{"formula": "Mn7As6O20H8", "sg": "#148", "xc": "r²SCAN+U+rVV10", "area-normalized exfoliation energy [meV/Å^2]": 11.9}
{"formula": "Cd2HgSe2S", "sg": "#36", "xc": "r²SCAN+rVV10", "D_calc [g/cm³]": 6.21, "energy above the convex hull of competing phases [meV per atom]": 29, "cohesive energy [eV atom⁻¹]": 2.54}
{"formula": "CsGaH3", "sg": "P-3m1", "xc": "r²SCAN", "magnetization M [Bohr magnetons per atom]": 0.00}
{"formula": "Sr2YS3", "sg": "C2/m", "xc": "r²SCAN+rVV10", "ΔEf [eV atom⁻¹]": -2.39}
{"formula": "NiLa2Ca2O7", "sg": "#7", "xc": "HSEsol", "average volume per atom [Å³/atom]": 12.5}
{"formula": "Sn2Pt3", "sg": "#63", "xc": "r²SCAN", "shear modulus μ [GPa]": 42, "tensile modulus [GPa]": 115}
{"formula": "Ni6FeSi", "sg": "#225", "case": "elements: metals", "xc": "r²SCAN", "E_form of the lowest-energy stoichiometric antisite pair [eV]": -0.25}
{"formula": "Ta4Se9", "sg": "#156", "xc": "r²SCAN+rVV10", "average volume per atom [Å³/atom]": 25.4}
{"formula": "Hf5CN4", "sg": "R-3m", "xc": "r²SCAN", "magnetization M [Bohr magnetons per atom]": 0.00}
{"formula": "Ti3BO", "sg": "#14", "xc": "r²SCAN", "magnetization M [Bohr magnetons per atom]": 0.00}
{"formula": "SrZrP2O8", "sg": "#2", "xc": "r²SCAN", "ΔEf [eV atom⁻¹]": -3.06}
{"formula": "CdSiN2", "sg": "#33", "case": "(100) surface", "xc": "the study of adsorption in HSE06 (starting from r²SCAN's structures)", "remark": "at this coverage", "H adsorption energy (HSE06) [eV]": -0.92}